Computed values

We ran OFR2 on tetragonal Sc5Cu4Al intermetallic (P4/mmm, #123) and found that its density of states N(E) averaged over approximately E_F ± 0.2 eV is 0.686 states/eV per atom.
We ran r2SCAN+rVV10 on tetragonal HfPdAg intermetallic (I4mm, #107) and found that its density of states N(E) averaged over approximately E_F ± 0.2 eV is 0.340 states/eV per atom and its Fermi velocity averaged over the Fermi surface is 5.681 10⁵ m/s.
When monoclinic Ta2Nb7 intermetallic (C2/m, #12) is calculated with HSE, the density of states N(E) averaged over approximately E_F ± 0.2 eV is 1.143 states/eV per atom.
When NiPt2AgAl4 (Pmmm) is calculated with r²SCAN, the density of states N(E) averaged over approximately E_F ± 0.2 eV is 0.280 states/eV per atom.
We ran r²SCAN on TaNbCo3Al3 (P4mm) (+2% biaxial strain in the (001) plane) (remark: doubtful: the average over energy may be far from the value at the Fermi level itself, and can even change the other way) and found that its density of states N(E) averaged over approximately E_F ± 0.2 eV is 0.810 states/eV per atom.
When hexagonal Zr3Rh2Ga4 intermetallic (P-6, #174) (at 16 GPa) is calculated with GGA-PBEsol, the density of states N(E) averaged over approximately E_F ± 0.2 eV is 0.282 states/eV per atom.
We ran v2-sregTM on Hf5MoCo4 (P4/mmm) (+4.5% shear strain between [100] and [001]) and found that its density of states N(E) averaged over approximately E_F ± 0.2 eV is 0.664 states/eV per atom, its spin polarisation of the electronic states near the Fermi level is 35.64 % and its maximum spin magnetic moment on a single atom is 1.213 μB.
We ran revTPSS on orthorhombic In2Te (indium telluride) (Fmm2, #42) and found that its density of states N(E) averaged over approximately E_F ± 0.2 eV is 0.328 states/eV per atom and its Fermi velocity averaged over the Fermi surface is 6.912 10⁵ m/s.
When orthorhombic TaSiC2 (Pmm2, #25) is calculated with vdW-DF, the density of states N(E) averaged over approximately E_F ± 0.2 eV is 0.343 states/eV per atom and the Fermi velocity averaged over the Fermi surface is 4.231 10⁵ m/s.
When cubic RhPt3 intermetallic (Pm-3m, #221) (+2.4% biaxial strain in the (001) plane, other dimensions held) is calculated with r2SCAN-L, the density of states N(E) averaged over approximately E_F ± 0.2 eV is 2.007 states/eV per atom, the Fermi velocity averaged over the Fermi surface is 3.030 10⁵ m/s, the elastic strain energy is 26.06 meV/atom and the half-trace of the in-plane stress tensor (compression negative) is 10.89 GPa.
When tetragonal Nb3Ru4Pt intermetallic (I4/mmm, #139) is calculated with r²SCAN, the density of states N(E) averaged over approximately E_F ± 0.2 eV is 0.621 states/eV per atom.
When KIn2TiCl6 (R3) is calculated with GAM, the density of states N(E) averaged over approximately E_F ± 0.2 eV is 0.690 states/eV per atom, the spin polarisation of the electronic states near the Fermi level is 100 % and the maximum spin magnetic moment on a single atom is 0.963 μB.